{"compound": "GaIrSc", "space_group": "No. 189", "method": "DFT (r2SCAN)", "electrons per atom (filled shells, Ga 4p)": 2.3, "band centre from the Fermi level (filled shells, Ga 4p) [eV]": -3.39}
{"compound": "HgPbSrCl6", "space_group": "No. 163", "method": "r2SCAN+rVV10", "mean Bader basin volume (Sr) [Å³]": 18.9, "mean Bader basin volume (Pb) [Å³]": 24.5, "mean Bader basin volume (Hg) [Å³]": 19.7, "mean Bader basin volume (Cl) [Å³]": 33.4}